First-principles data

crystal, space group, method, result
Ti₄Zn₃, #191, DFT (r2SCAN), nearest-neighbour Ti–Ti distance 2.29 Å; nearest-neighbour Zn–Zn distance 2.52 Å; nearest-neighbour bond length d(Ti–Zn) 2.84 Å
K₄US₅, #79, r²SCAN+rVV10, nearest-neighbour bond length d(U–S) 2.51 Å; nearest-neighbour bond length d(K–S) 3.08 Å
InGa₆, #125, DFT (r2SCAN), nearest-neighbour Ga–Ga distance 2.54 Å; nearest-neighbour bond length d(In–Ga) 3.13 Å
CaAu₂P, #8, DFT (r2SCAN), nearest-neighbour bond length d(Au–P) 2.36 Å; nearest-neighbour bond length d(Ca–P) 3.08 Å
Y₆ZrS₈, #225, DFT (r2SCAN), nearest-neighbour bond length d(Zr–S) 2.69 Å; nearest-neighbour bond length d(Y–S) 2.74 Å
K₃Bi₃ZrS₈, #166, r²SCAN+rVV10, nearest-neighbour bond length d(Zr–S) 2.60 Å; nearest-neighbour bond length d(Bi–S) 2.82 Å; nearest-neighbour bond length d(K–S) 3.14 Å
LiReBr₆, #12, r²SCAN+rVV10, nearest-neighbour bond length d(Re–Br) 2.45 Å; nearest-neighbour bond length d(Li–Br) 2.59 Å
PdPtAu₂Sn₆, #14, DFT (r2SCAN), nearest-neighbour bond length d(Pt–Sn) 2.68 Å; nearest-neighbour bond length d(Pd–Sn) 2.69 Å; nearest-neighbour bond length d(Au–Sn) 2.73 Å
W₂Fe₃Si, #194, DFT (r2SCAN), nearest-neighbour Fe–Fe distance 2.32 Å; nearest-neighbour bond length d(Fe–Si) 2.40 Å; nearest-neighbour bond length d(W–Si) 2.78 Å
Pt₆CuGa, #225, DFT (r2SCAN), nearest-neighbour bond length d(Pt–Cu) 2.75 Å; nearest-neighbour bond length d(Pt–Ga) 2.75 Å; nearest-neighbour Pt–Pt distance 2.75 Å
GdTmCu₂O₄, #164, DFT (r2SCAN), nearest-neighbour bond length d(Cu–O) 1.81 Å; nearest-neighbour bond length d(Tm–O) 2.26 Å; nearest-neighbour bond length d(Gd–O) 2.30 Å
Na₂ErYTe₄, #10, r²SCAN+rVV10, nearest-neighbour bond length d(Er–Te) 3.06 Å; nearest-neighbour bond length d(Y–Te) 3.08 Å; nearest-neighbour bond length d(Na–Te) 3.19 Å
C₁₃H₁₈BrClO₃, #4, r²SCAN+rVV10, nearest-neighbour bond length d(C–H) 1.08 Å; nearest-neighbour bond length d(C–O) 1.21 Å; nearest-neighbour C–C distance 1.34 Å; nearest-neighbour bond length d(C–Cl) 1.84 Å; nearest-neighbour bond length d(C–Br) 1.99 Å
TiSnS₂, #194, DFT (r2SCAN), nearest-neighbour bond length d(Ti–S) 2.45 Å; nearest-neighbour bond length d(Sn–S) 2.79 Å
Li₂VO(P₂O₇), #14, r²SCAN+U, nearest-neighbour bond length d(P–O) 1.51 Å; nearest-neighbour bond length d(V–O) 1.61 Å; nearest-neighbour bond length d(Li–O) 2.01 Å
Sr₃Fe₂NbO₉, #164, r²SCAN+U, nearest-neighbour bond length d(Fe–O) 1.95 Å; nearest-neighbour bond length d(Nb–O) 1.97 Å; nearest-neighbour bond length d(Sr–O) 2.72 Å
Cs₂KCu₃P₂, #166, r²SCAN+rVV10, nearest-neighbour bond length d(Cu–P) 2.22 Å; nearest-neighbour bond length d(Cs–P) 3.50 Å; nearest-neighbour bond length d(K–Cu) 3.79 Å
Tl₄Cu₃Br₁₀, #139, r²SCAN+rVV10, nearest-neighbour bond length d(Cu–Br) 2.51 Å; nearest-neighbour bond length d(Tl–Br) 3.22 Å
B2 potassium iodide, -, r²SCAN+rVV10, nearest-neighbour bond length d(K–I) 3.67 Å
Zr₂CSe MAX phase, -, DFT (r2SCAN), nearest-neighbour bond length d(Zr–C) 2.34 Å; nearest-neighbour bond length d(Zr–Se) 2.79 Å
K3Ag3ZnF8, R-3m, DFT (r2SCAN), nearest-neighbour bond length d(Zn–F) 2.05 Å; nearest-neighbour bond length d(Ag–F) 2.46 Å; nearest-neighbour bond length d(K–F) 2.57 Å
Sr2EuSe3, P-3m1, r²SCAN+rVV10, nearest-neighbour bond length d(Eu–Se) 3.07 Å; nearest-neighbour bond length d(Sr–Se) 3.11 Å
La₂Pd₂In₃, #12, DFT (r2SCAN), nearest-neighbour bond length d(Pd–In) 2.76 Å; nearest-neighbour bond length d(La–Pd) 3.05 Å
Y₂In₂AlSn₃, #47, DFT (r2SCAN), nearest-neighbour bond length d(In–Al) 3.14 Å; nearest-neighbour bond length d(In–Sn) 3.17 Å; nearest-neighbour bond length d(Y–Sn) 3.20 Å